DFT results

RbCuCl4 (P21/c) | r2SCAN+rVV10 | hole mass along the a-axis: 4.6 m₀ | out-of-plane hole effective mass (⊥ ab): 10 m₀ | m_h* (∥ b): 12 m₀
KThP3O10 (P212121) | r2SCAN shifted to the HSE06 gap | n_a(589 nm): 1.63 | index of refraction along b at a wavelength of 589 nm: 1.64 | refractive index along the c axis at 589 nm: 1.64
KCrSnS4 (Pm), 119Sn Mössbauer spectrum | r2SCAN | Sn IS vs. CaSnO3 or SnO2: 1.16 mm/s | ΔE_Q(Sn): 0.14 mm/s | V_zz(Sn): -1.59 ×10²¹ V/m² | EFG asymmetry parameter η at the Sn site: 0.67
BiCrNbO6 (Cmm2) | r2SCAN+U | 4d orbital population per Nb atom (occupied states): 2.5 | niobium 4d band centre (filled states only, valence band top at zero): -4.81 eV | 2p orbital population per O atom (occupied states): 4.9 | oxygen 2p band centre (filled states only, valence band top at zero): -3.64 eV
Ba2CaTe2 (P4/mbm) | r2SCAN+rVV10 | Ba 5d projected DOS at the Fermi level (states/eV per Ba atom): 0.22 | Ca 3d projected DOS at the Fermi level (states/eV per Ca atom): 0.081 | Te 5s projected DOS at the Fermi level (states/eV per Te atom): 0.002 | Te 5p projected DOS at the Fermi level (states/eV per Te atom): 0.013
ordered GeSe0.5S0.5 (R3m) | r2SCAN+rVV10 | sulfur 3p band centre (filled states only, valence band top at zero): -4.18 eV
K2InVCl6 (P-1) | r2SCAN+U+rVV10 | distance between the nearest vanadium and chlorine atoms: 2.35 Å | distance between the nearest indium and chlorine atoms: 2.97 Å | distance between the nearest potassium and chlorine atoms: 3.13 Å
Ag2Zn3 (C2/m) | r2SCAN | elastic modulus c11: 141 GPa | elastic modulus c12: 96.5 GPa | elastic modulus c13: 76.8 GPa | elastic modulus c22: 115 GPa | elastic modulus c23: 102 GPa | elastic modulus c33: 131 GPa